Computed values

r2SCAN gives ScZr2Ni4Ge4 (Immm) a CIE L* of 76, a colour parameter a* of 0.00, a CIE 1976 b* coordinate of -1 and a CIELAB chroma of 1.
r2SCAN predicts that HfCuGa5 (#123) has a CIE L* of 84, a colour parameter a* of 0.00, a CIE 1976 b* coordinate of 2 and a CIELAB chroma of 2.